{"compound": "Ca1 O12 P3 V2", "space_group": "C2, monoclinic", "method": "r2SCAN+U shifted to the HSE06 gap", "RI at 589 nm (vibration direction 16° from a)": 1.21, "RI at 589 nm (along b)": 1.41, "refractive index (589 nm, 51° from c)": 1.82}
{"compound": "Ga3 Nb12 Zn1", "space_group": "Pmmm, orthorhombic", "method": "r2SCAN meta-GGA", "formation energy from the elements [eV per atom]": -0.18}
{"compound": "Br6 Li1 Tl1 U1", "space_group": "P3̄1c, trigonal", "method": "r2SCAN+U", "mean atoms-in-molecules (AIM) charge on Li [e]": 0.92, "mean atoms-in-molecules (AIM) charge on Tl [e]": 0.75, "mean atoms-in-molecules (AIM) charge on U [e]": 2.27, "mean atoms-in-molecules (AIM) charge on Br [e]": -0.66}
{"compound": "O8 Pu1 Th3", "space_group": "R3̄m, rhombohedral", "method": "r2SCAN meta-GGA", "electron eff. mass (ab plane) [m_0]": 6.2}